Simulation summary

Crystal  System  Functional  Remark  Change in specific resistance relative to the clean grain boundary [fΩ m²]  Areal resistance [fΩ m²]  Mean electron reflection probability [%]  Conductance per area from the Landauer formula [×10¹⁵ S/m²]
C at the Σ3 (112)[1-10] symmetric tilt grain boundary (coherent twin) in bcc Mo  interstitial solute, areal density 1.37 nm⁻²  LAK + Landauer transport  the same calculation in r2SCAN missed its lab check on pure metals' clean boundaries; may not be converged  0.070  0.736  45.9  0.6237